Computed values

Ag2 Au1 Sr1 in R3m, Cd_Ag defect (10-fold site), 1 in 16
functional: PET-OMat-S (machine-learned potential)
substitution energy: -0.09 eV